Calculated properties

| compound | system | method | remark | outward kinetic energy left to the SiCl2 once it has escaped (estimated after a recoil of 35.48 eV) [eV] |
|---|---|---|---|---|
| Cl-substituted α-quartz SiO2(0001) (9.7 geminal silanols nm⁻² before, 6.3 nm⁻² OH → Cl) | recoil ejection of SiCl2 from the surface, SiCl2 recoiling as a unit along the outward normal, bound to the surface by 2 Si–O bonds, its Si initially 3.86 Å below the uppermost atom, 1.44 nm² supercell at 0 K | r²SCAN molecular dynamics | not checked against measurements | 18.82 |